When Nb3SnC (Cmcm) (+3% biaxial strain in the (100) plane) is calculated with DFT (r2SCAN) (remark: doubtful), the near-Fermi-level density of states (DOS, window half-width ≈ 0.2 eV) is 0.671 states/eV per atom and the ΔE vs. the undeformed cell is 16.65 meV per atom.

We ran MACE-MPA-0 (machine-learned potential) on tetragonal LaCoNiAs2 (#129) and found that its lowest Γ-point phonon frequency excluding acoustic modes (imaginary reported as negative) is 26.06 cm⁻¹.

When Pd2Cu3Au3 (P2/m) is calculated with DFT (r2SCAN), the heat of formation is -0.05 eV per atom.

When orthorhombic GaB2As2Sb (#44) (+1% (100) biaxial strain, out-of-plane dimension fixed) is calculated with hybrid DFT (HSE06), the calculated band gap is 0.00 eV.

We ran SCAN on YRuAu (Imma) (remark: doubtful: it includes the strain energy of another functional's geometry) and found that its heat of formation is -0.57 eV per atom.

When cubic Cu3Mg (#221) is calculated with optB86b-vdW (remark: doubtful), the average vF is 10.53 10⁵ m/s.

We ran PET-OMAD-S (machine-learned potential) on TiIrCu4 (F-43m) and found that its Hill-averaged shear modulus GH is 69.42 GPa, its VRH Young's modulus is 186.1 GPa, its C11 is 303.0 GPa, its C12 is 139.4 GPa, its C44 is 62.18 GPa and its ν_VRH is 0.340.

We ran MACE-MPA-0+D3(BJ) (machine-learned potential) on orthorhombic ordered In0.25Al0.75P0.25As0.75 (#25) (-1.6% uniaxial deformation along [001]) and found that its ΔE vs. the undeformed cell is 0.942 meV per atom and its σ_uniaxial (tensile > 0) is -0.787 GPa.

We ran DFT (PBEsol) on orthorhombic CaLaNi2Si4 (#38) and found that its cell volume per atom is 17.0 A^3/atom.

We ran DFT (r2SCAN) on monoclinic ordered Hf0.5Zr0.5Mo2O8 (#12) (+3% uniaxial deformation along [100]) (remark: doubtful) and found that its effective mass of electrons is 0.98 m_e.

We ran PET-OMat-S (machine-learned potential) on Tl8Al (I4/mmm) and found that its Hill-averaged shear modulus GH is 5.29 GPa, its VRH Young's modulus is 14.80 GPa, its C11 is 28.70 GPa, its C12 is 18.26 GPa, its C13 is 24.27 GPa and its C33 is 32.64 GPa.

When triclinic ordered K0.25Rb0.75LiTe (#2) is calculated with r2SCAN+rVV10+SOC (remark: doubtful: it includes the strain energy of another functional's geometry), the ΔE vs. I4mm order is -0.372 meV per atom.

When monoclinic Zn4SbP3Br4 (#8) is calculated with HSE06+D3(BJ), the calculated direct gap Eg,dir is 1.178 eV.

When tetragonal MnCo5P (#123) is calculated with WC (remark: doubtful: it includes the strain energy of another functional's geometry), the heat of formation is -0.19 eV per atom.

When Sc2Pd3ZnSi4 (P-4m2) (on the lattice of Y2Pd3ZnSi4) is calculated with DFT (PBEsol), the average distance from each atom to its closest neighbor is 2.527 Å and the ⟨dNN⟩ (Sc site, 16-fold coordination) is 3.175 Å.

When monoclinic ordered HgS0.4Se0.4Te0.2 (#12) is calculated with DFT (r2SCAN), the ⟨dNN⟩ (Hg site, 6-fold coordination) is 2.897 Å.

When rhombohedral Zr2IrRu3 (#166) is calculated with DFT (PBEsol) (remark: doubtful: the average over energy may be far from the value at the Fermi level itself, and can even change the other way), the near-Fermi-level density of states (DOS, window half-width ≈ 0.2 eV) is 1.113 states/eV per atom.

When orthorhombic Al4ZrGeO10 (#38) is calculated with HSE06+BSE, the refractive index at λ = 589 nm from the Bethe–Salpeter equation is 1.913.

We ran DFT (LDA) on CrRu3 (Pmm2) and found that its near-Fermi-level density of states (DOS, window half-width ≈ 0.2 eV) is 1.003 states/eV per atom and its average vF is 3.841 10⁵ m/s.

We ran PET-MAD-S 1.6 (machine-learned potential) on tetragonal Ba4SnBr10 (#87) (remark: without LO-TO splitting) and found that its highest Γ-point phonon frequency is 126 cm⁻¹.

When trigonal W2Si (#162) (-1% (0001) biaxial strain) is calculated with DFT (r2SCAN), the a-axis length is 5.782 Å, the lattice constant c is 5.467 Å, the ρ is 12.46 g/cm3, the average distance from each atom to its closest neighbor is 2.438 Å, the shortest W nearest-neighbour distance is 2.421 Å and the maximum distance from W to its first-shell neighbors is 2.479 Å.

When tetragonal ordered Sr0.5Ca0.5Se2 (#125) is calculated with DFT (PBEsol), the effective mass of electrons is 0.38 m_e.

We ran hybrid DFT (HSE06) on trigonal Ag3In2 (#164) and found that its near-Fermi-level density of states (DOS, window half-width ≈ 0.2 eV) is 0.233 states/eV per atom.

When rhombohedral PdB2SiO6 (#148) is calculated with DFT (r2SCAN), the near-Fermi-level density of states (DOS, window half-width ≈ 0.2 eV) is 0.996 states/eV per atom.